When the (1-20) surface plane of KCl5 (No. 2) is calculated with r2SCAN+rVV10, the surface energy σ is 0.17 J/m2. When Pd2S3 (No. 59) is calculated with HSE06, on rev-vdW-DF2's cells, the change in the HSE06 energy gap upon 1% in-plane stretching is 62 meV. When Fe2Ni3 (I4/mmm) is calculated with r2SCAN, the mass density is 8.66 g/cm^3, the formation energy with respect to competing phases is 31 meV atom⁻¹, the cohesive energy per atom is 4.74 eV per atom and the N(EF) is 0.62 per eV per atom. We ran r2SCAN on IrGa2O6 (No. 136) and found that its enthalpy of formation is -1.44 eV per atom. We ran HSE06 on SbI (C2/m) and found that its computed band-gap energy is 1.34 eV. We ran PBEsol on the (10-13) surface plane of C14 Zn2Ti (No. 194) and found that its surface energy σ is 1.82 J/m2. When CaSbS2I (No. 12) is calculated with r2SCAN+rVV10, the shear modulus is 19 GPa and the E-modulus is 47 GPa. We ran r2SCAN+rVV10 on NiAgBi2 (P-3m1) and found that its enthalpy of formation is 0.04 eV per atom.